Calculated properties

Compound, Space group, Case, Theory, Surface energy σ [J/m^2]
HfTi₂V₂N₅(110), I4/mmm, 8.5 Å thick film, r²SCAN, 1.3